DFT results

When an O atom (neighbours Ga at 1.96 Å (which has 5 O), Zn at 1.97 Å (4 O), Zn at 1.98 Å (5 O), Zn at 2.06 Å (4 O); 3.55 Å from the defect) at an O vacancy (charge 0; the missing O was bonded to 1 In, 1 Ga and 2 Zn; nearest metals Ga at 1.4 Å, Zn at 1.4 Å, In at 2.5 Å, Zn at 2.7 Å and Zn at 3.4 Å) in a-In–Ga–Zn–O with cation ratio In:Ga:Zn = 1:3:2 is calculated with HSE06 ΔSCF on r²SCAN geometries (remark: not checked against measurements; a learned potential made the glass), the O 1s XPS binding energy shift vs. the mean over O atoms in the defect-free film is -0.63 eV.
When interstitial O next to interstitial O in beta-Si3N4 (space group P63/m) (charge 0, on the N site with 3 Si at 1.73 to 1.74 Å, atom: O with 2 Si at 1.58 to 1.83 Å, part of the defect) is calculated with HSE06 ΔSCF on r²SCAN geometries (remark: such values missed their lab check), the O 1s binding energy minus that of oxygen substituting for nitrogen in charge state +1 is -3.32 eV.